First-principles data

* FeNi14Zn [Amm2]: r²SCAN dNN(Ni–Ni) 2.46 Å, dNN(Fe–Ni) 2.47 Å, dNN(Ni–Zn) 2.47 Å
* CoRuIr2 [I4/mmm]: r²SCAN unsigned on-site spin magnetic moment (Co, w/ SOC) 1.86 Bohr magnetons, unsigned on-site spin magnetic moment (Ru, w/ SOC) 0.21 Bohr magnetons, unsigned on-site spin magnetic moment (Ir, w/ SOC) 0.17 Bohr magnetons, total spin moment (SOC included) 2.28 μB per formula unit
* InCrI6 [C2]: r2SCAN+U+rVV10 me* 5.50 m₀
* Ag5SnSe5 [C2/m]: r²SCAN Ag 4d partial density of states at the Fermi level per eV per Ag atom 0.17, Sn 5s partial density of states at the Fermi level per eV per Sn atom 0.21, Sn 5p partial density of states at the Fermi level per eV per Sn atom 0.092, Se 4p partial density of states at the Fermi level per eV per Se atom 0.58
* Na4O(CO3) [P1]: r²SCAN E_form -1.65 eV per atom
* Rb5Hg19 [I4/m]: r²SCAN dNN(Hg–Hg) 2.99 Å, dNN(Rb–Hg) 3.68 Å
* YCu2In [Pmma]: r²SCAN Y 4d orbital occupancy per atom 2.2, occupied Y 4d band center relative to the Fermi level -2.27 eV, Cu 3d orbital occupancy per atom 9.7, occupied Cu 3d band center relative to the Fermi level -3.16 eV, In 5s orbital occupancy per atom 1.2, occupied In 5s band center relative to the Fermi level -6.04 eV
* CsCeGeTe3 [Cmcm]: r2SCAN+rVV10 unsigned on-site spin magnetic moment (Ce, w/ SOC) 1.05 Bohr magnetons
* Am [Fm-3m]: r²SCAN average Bader volume per Am atom 33.7 Å^3
* MgIn2SnBr6 [R3]: r2SCAN+SOC spin splitting ΔEVB 32 meV, conduction-electron spin splitting 0.00 meV, linear spin-splitting coefficient of the conduction band 0.09 eV Å
* TaNbNiP [P2_1/m]: r²SCAN elastic constant C11 408 GPa, elastic constant C12 163 GPa, elastic constant C13 155 GPa, elastic constant C22 398 GPa, elastic constant C23 173 GPa, elastic constant C33 350 GPa
* RhIr2 [I4/mmm]: r²SCAN V/N 14.0 Å³/atom
* URe2 [Cmcm]: r²SCAN saturation magnetization 0.35 T, DOS spin polarization at EF 35 %
* K2Ca2Ge2O7 [P-31m]: r²SCAN V/N 14.5 Å³/atom
* BaRh2GeAs [I4mm]: r²SCAN V/N 21.6 Å³/atom
* Na2GdOsO6 [C2/m]: r²SCAN highest spin moment in any atom-centred sphere 6.83 Bohr magnetons